[LDA on PBEsol geometries] MoSi2 (molybdenum silicide) (I4/mmm), N atoms randomly occupying interstitial sites, 12.2 for every 100 atomic sites of the perfect crystal (remark: not fully relaxed): density of states at the Fermi level = 0.18 states/(eV atom)
[PBEsol on rescaled r2SCAN geometries] Mo3Si (Pm-3n), free-standing 0.42 nm diameter [111] nanowire, 8 atoms per repeat, as Mo6Si2 (remark: partly reconstructed from the ideal cut): density of states at the Fermi level (broadened, with the Fermi level inside its gap) = 0.0003 states/(eV atom)
[DFT-PBEsol] Mo (Im-3m), O atoms randomly occupying interstitial sites, 6.0 for every 100 atomic sites of the perfect crystal (remark: not fully relaxed): density of states at the Fermi level = 0.65 states/(eV atom)
[DFT-r2SCAN] RuSi (ruthenium silicide) (Pm-3m), isolated [110] nanowire with a diameter of 0.55 nm, made, 8 atoms/cell, cell formula Ru4Si4 (remark: magnetic here, unlike the bulk, perhaps spuriously): density of states at the Fermi level = 0.553 states/(eV atom)
[DFT-r2SCAN] Ru (P6_3/mmc), freestanding (10-10) thin film (t = 0.94 nm), 8-atomic-layer slab, Ru-terminated on both sides with an unrelaxed first interlayer spacing of 0.78 Å (remark: magnetic here, unlike the bulk, perhaps spuriously; functionals differ widely on its moments): density of states at the Fermi level = 1.03 states/(eV atom)
[r2SCAN on PBEsol geometries] Cu (Fm-3m), N atoms randomly occupying interstitial sites, 2.9 for every 100 atomic sites of the perfect crystal: density of states at the Fermi level = 0.29 states/(eV atom)
[r2SCAN on PBEsol geometries] Au-Al compound AuAl2 (Fm-3m), random distribution of Al on the Au sublattice, c = 5.8/100 per lattice site, or 17% relative to Au sites only: density of states at the Fermi level = 0.24 states/(eV atom)
[PBEsol on rescaled r2SCAN geometries] Ir (Fm-3m), freestanding (110) thin film (t = 1.09 nm), 8 atomic layers thick, top surface covered by an ordered fluorine overlayer at 9.5 atoms nm⁻² (remark: functionals differ widely on its moments): density of states at the Fermi level (per atom of the conductor) = 1.18 states/(eV atom)
[LDA on PBEsol geometries] ZrN (Fm-3m), randomly placed Cl atoms on N sites, 5.8 per 100 lattice sites, or 12% of the N sites: density of states at the Fermi level = 0.35 states/(eV atom)
[r2SCAN on PBEsol geometries] NiSi (nickel silicide) (Pnma), random distribution of Si on the Ni sublattice, c = 12.0/100 per lattice site, or 24% relative to Ni sites only (remark: many defects may have changed form on relaxing; a cell changed shape, which a film might not allow): density of states at the Fermi level = 0.33 states/(eV atom)
[DFT-r2SCAN] IrSi (iridium silicide) (Pnma), isolated [100] nanowire with a diameter of 0.62 nm, made, 12 atoms/cell, cell formula Ir6Si6 (remark: magnetic here, unlike the bulk, perhaps spuriously; functionals differ widely on its moments): density of states at the Fermi level = 0.325 states/(eV atom)
[DFT-PBEsol] Ir-Al compound IrAl (Pm-3m), O atoms randomly occupying interstitial sites, 6.1 for every 100 atomic sites of the perfect crystal (remark: a cell changed shape, which a film might not allow; not fully relaxed): density of states at the Fermi level = 0.24 states/(eV atom)